Te diffusion in the Rh bulk was studied in PBEsol (remark: the same calculation in r2SCAN missed its lab check), where its relative energy of substitutional Te, referenced to the most stable Te state there equals 0.00 eV and its E(Te_Rh + V_Rh pair) − E(most stable Te state there) equals 1.46 eV.